DFT results

According to DFT (LDA), rhombohedral Co$_{4}$GaGe$_{3}$ (space group R3, rhombohedral) ((11$\bar{2}$0) biaxial strain, ε$_{∥}$ = +2%, ε$_{⊥}$ = 0) has a density of electronic states g(E) within roughly 0.2 eV on either side of the Fermi level of 0.871 states/eV per atom, a spin polarisation near the Fermi level of -30.90 % and a largest on-site spin moment of 0.203 Bohr magnetons. According to WC, LaFeO2S (space group P4/mmm) has a density of electronic states g(E) within roughly 0.2 eV on either side of the Fermi level of 0.534 states/eV per atom, a spin polarisation near the Fermi level of -56.38 % and a largest on-site spin moment of 2.861 Bohr magnetons. At the DFT (r2SCAN) level, monoclinic Ag$_{3}$In$_{3}$Bi$_{2}$ (space group Pm, monoclinic) (under biaxial strain of -2% in the (001) plane) shows a density of electronic states g(E) within roughly 0.2 eV on either side of the Fermi level of 0.372 states/eV per atom, a ΔE vs. the undeformed cell of 1.546 meV per atom and an avg. in-plane stress (+ = tension) of -0.580 GPa. According to DFT (PBE), post-perovskite calcium iridate ((001) biaxial strain, ε$_{∥}$ = +1.6%, ε$_{⊥}$ = 0) has a density of electronic states g(E) within roughly 0.2 eV on either side of the Fermi level of 0.684 states/eV per atom and a largest on-site spin moment of 0.000 Bohr magnetons. According to DFT (r2SCAN), Ti2WMoC4 (space group C2/m) (+1% biaxial strain in the (001) plane) has a density of electronic states g(E) within roughly 0.2 eV on either side of the Fermi level of 0.313 states/eV per atom, a ΔE vs. the undeformed cell of 4.229 meV per atom and an avg. in-plane stress (+ = tension) of 6.704 GPa. According to WC, trigonal Ga$_{3}$P$_{2}$As (space group P$\bar{3}$m1, trigonal) has a density of electronic states g(E) within roughly 0.2 eV on either side of the Fermi level of 0.447 states/eV per atom. According to rSCAN, cubic WRu$_{2}$ (space group Fd$\bar{3}$m, cubic) has a density of electronic states g(E) within roughly 0.2 eV on either side of the Fermi level of 1.271 states/eV per atom. According to DFT (r2SCAN), cubic Ag$_{2}$NiSn (space group Fm$\bar{3}$m, cubic) has a density of electronic states g(E) within roughly 0.2 eV on either side of the Fermi level of 0.482 states/eV per atom and a ⟨v$_{F}$⟩ of 6.850 10⁵ m/s. At the DFT (PBEsol) level, tetragonal RuCoSi$_{4}$ (space group P4/mmm, tetragonal) (pressurized to 8 GPa) shows a density of electronic states g(E) within roughly 0.2 eV on either side of the Fermi level of 0.385 states/eV per atom. At the DFT (LDA) level, tetragonal IrCuAl$_{2}$ (space group P4/mmm, tetragonal) (under biaxial strain of -3% in the (100) plane) shows a density of electronic states g(E) within roughly 0.2 eV on either side of the Fermi level of 0.342 states/eV per atom. According to LDA (VWN), tetragonal Cl3Mg2PSn (space group P4/mmm) has a density of electronic states g(E) within roughly 0.2 eV on either side of the Fermi level of 0.144 states/eV per atom. According to DFT (PBEsol), tetragonal KGdCo2O6 (space group P4/mmm, no. 123) (on the lattice of KScCo2O6) has a density of electronic states g(E) within roughly 0.2 eV on either side of the Fermi level of 0.634 states/eV per atom, a spin polarisation near the Fermi level of -46.08 % and a largest on-site spin moment of 6.782 Bohr magnetons. At the DFT (PBE) level, IrO2 (space group P42/mnm) (+1.5% biaxial strain in the (001) plane) shows a density of electronic states g(E) within roughly 0.2 eV on either side of the Fermi level of 0.525 states/eV per atom, a ΔE vs. the undeformed cell of 6.399 meV per atom and an avg. in-plane stress (+ = tension) of 6.153 GPa. At the DFT (LDA) level, Ni4GeSi3 (space group Pm) shows a density of electronic states g(E) within roughly 0.2 eV on either side of the Fermi level of 0.252 states/eV per atom. At the GFN1-xTB (tight binding) level, Ge2C3 (space group R-3m) (at 1.5 GPa) shows a density of electronic states g(E) within roughly 0.2 eV on either side of the Fermi level of 0.192 states/eV per atom. According to DFT (PBEsol), trigonal Nb$_{4}$CN$_{3}$ (space group P$\bar{3}$m1, trigonal) (uniaxial strain ∥ [0001]: +0.5%) has a density of electronic states g(E) within roughly 0.2 eV on either side of the Fermi level of 0.355 states/eV per atom, a ΔE vs. the undeformed cell of 0.255 meV per atom and a uniaxial stress (tension positive) of 1.639 GPa.